Computed values

1. Ni3Co4Ru (space group P4/mmm): SOGGA total magnetic moment per atom 0.9 μ_B/atom
2. cubic AlFeRuTa (space group F-43m), (110) surface, 4.2 Å film: r2SCAN+rVV10 total magnetic moment per atom 0.4 μ_B/atom
3. TbB6 (space group Pm-3m), (111) surface, 7.1 Å film: PBEsol+SOC total magnetic moment per atom 0.8 μ_B/atom
4. NaBa2RuO6, (110) film, about 12 Å thick, with N for the outermost O: r2SCAN total magnetic moment per atom 0.0 μ_B/atom
5. orthorhombic AuAg5Ti4 (space group Amm2): r2SCAN total magnetic moment per atom 0.4 μ_B/atom
6. Cu4Co, (0001)-oriented slab, about 10 Å thick ({111} on the underlying cubic axes), with Fe for the outermost Cu: r2SCAN total magnetic moment per atom 1.5 μ_B/atom
7. BaCu3O4 (space group Cmmm): HSE06 (remark: doubtful) total magnetic moment per atom 0.1 μ_B/atom
8. FePt4 (space group R-3m): r2SCAN total magnetic moment per atom 0.8 μ_B/atom
9. Sc4MnCu3 (space group Pmmm): r2SCAN total magnetic moment per atom 0.5 μ_B/atom
10. orthorhombic Ru2Cr (space group Pnma), (010) surface, 4.0 Å film: vdW-DF2 total magnetic moment per atom 0.4 μ_B/atom
11. hexagonal Ga2Gd (space group P6/mmm), (10-11) surface, 10.8 Å film: HSE06 total magnetic moment per atom 2.4 μ_B/atom
12. tetragonal Fe2V3 (space group P4/mmm), (101) surface, 11.2 Å film: PBEsol (remark: doubtful: two programs disagree under PBEsol) total magnetic moment per atom 0.1 μ_B/atom